Formula; Space group; System; experimental value; Functional; Result
(120) PdSe surface; P42/m; -; -; r²SCAN; surface energy per unit area 0.74 J m-2
BeZnSi2As4; I-4; -; -; r²SCAN; calculated energy band gap 1.42 eV
Mg2HgCdSe4; I-42m; temperature: 300; -; HSE; phonon thermal conductivity along c at 300 K from Boltzmann transport calculations with the HSE06 hybrid functional 2.06 W/m·K
Ti2InC; P63/mmc; -; -; r²SCAN; "intraband plasma energy at the r2SCAN level 3.62 eV; r2SCAN resistivity of a square wire of width 8 nm at 300 K 18.1 micro-ohm cm; phonon-limited resistivity at 77 K from the Ziman formula (r2SCAN) 1.03 micro-ohm cm; Drude momentum relaxation time at T = 300 K calculated with r²SCAN 31.7 fs; temperature coefficient of resistivity (TCR) due to electron-phonon scattering at 300 K, calculated with r2SCAN 0.431 % per K; maximum-to-minimum directional resistivity ratio from the r²SCAN functional 4.91"
(100) KSmB12 surface; Fm-3m; -; -; GGA-PBEsol; work function 3.59 eV
Ti8O13; R-3; -; -; r2SCAN+rVV10; "crystallographic density D_x 4.11 g/cm^3; ΔE vs. competing phases 51 meV/atom; cohesive energy of the solid 6.87 eV per atom"
Nb8Ru; I4/mmm; -; -; anisotropic Eliashberg theory in r2SCAN; T_c (anisotropic Eliashberg, r2SCAN, any SOC correction included) 5.2 K
HfTe5; Cmcm; -; density = 6.806 g/cm³ (298 K, pycnometry); r2SCAN+D4; "crystallographic density D_x 6.62 g/cm^3; ΔE vs. competing phases -13 meV/atom; D(E_F) 0.03 per eV per atom"
Be2Sn2As3P; C2; -; -; full matrix elements in PBEsol, on HSE06's bands; "μ_e from full e–ph matrix elements 320 cm²/(V s); full-matrix-element hole mobility 860 cm²/(V s)"
AgCd2BS4; Pmn21; -; -; r²SCAN; "crystallographic density D_x 4.75 g/cm^3; ΔE vs. competing phases 22 meV/atom; cohesive energy of the solid 3.45 eV per atom"
BeCdSn2P4; I-4; -; -; r²SCAN; r2SCAN electronic dielectric constant 10.34
(331) CaCu4In surface; F-43m; -; -; GGA-PBEsol; surface energy per unit area 1.37 J m-2
(01-12) 3R-LaCuO2 surface; -; -; -; r2SCAN+rVV10; ionization energy 4.14 eV
BeB2C2; Pmmn; temperature: 300; -; HSE; phonon thermal conductivity along c at 300 K from Boltzmann transport calculations with the HSE06 hybrid functional 182.52 W/m·K
Sc8TiN6; R-3; -; -; r²SCAN; average volume per atom 13.8 Å³/atom
Sr7GeN6; Pbcn; -; -; HSE; calculated smallest direct band-gap energy E_g,dir 2.17 eV
La11Mg9Co4; Cmmm; -; -; r²SCAN; average volume per atom 28.4 Å³/atom
AgRhTe4; P21/c; -; -; r²SCAN; "crystallographic density D_x 7.80 g/cm^3; ΔE vs. competing phases 6 meV/atom; cohesive energy of the solid 3.16 eV per atom; D(E_F) 0.34 per eV per atom"
Na2ZnGeO4; Pc; -; -; r2SCAN+rVV10; κ_L along the highest-κ direction at 300 K (r2SCAN, BTE) 7.58 W/m·K
Cu2HgGeTe2S2; C2; -; -; r²SCAN; "crystallographic density D_x 6.22 g/cm^3; cohesive energy of the solid 3.06 eV per atom"
(201) ScPtSi surface; Pnma; -; -; r²SCAN; work function 3.83 eV
Rh3ZnAl2; P4/mmm; -; -; r2SCAN, from the Fermi surface; direction-averaged plasma frequency 4.99 eV
CsGdBeTe3; Cmcm; (011) surface; -; r²SCAN; surface energy per unit area 0.28 J m-2
In4Se3S; P63mc; -; -; derived from AMSET without the carriers' screening of phonons (r2SCAN's bands fitted to HSE06's, with spin-orbit coupling), and from the phonons' Boltzmann equation (r2SCAN+rVV10); figure of merit zT at 900 K and optimal electron doping, with κ_l scaled from its 300 K value 0.18